Calculated properties

TaCoSi(101) surface [Pnma, orthorhombic], no spin by PBEsol => WF 4.27 eV
tin(IV) fluoride (001) (I4/mmm) with a scandium trialuminide (100) (Pm-3m) overlayer by r²SCAN+rVV10 => minimum distance across the interface d_min 2.01 Å, interface dipole potential -3.28 eV